When adsorbed O3 on the O-terminated TiN(111) surface, where O fully occupies the next N layer and every third O carries one H (1.08 intact molecules per nm²) is calculated with rev-vdW-DF2 (remark: not checked against measurements; an idealized termination; at best metastable, as a reacted form is lower in r2SCAN+rVV10; a bond of the surface opens), the adsorption energy, negative when adsorption is favourable is -3.22 eV. When gaseous W(CO)2(NO) (name: dicarbonyl(nitrosyl)tungsten) is calculated with ωB97M-V without VV10//ωB97X-D3(BJ), the magnitude of the dipole moment is 5.26 D.